Simulation summary

Sr6Se2Te3S (space group Cm) was studied in GW (G₀W₀@r2SCAN), where its computed band gap equals 3.02 eV.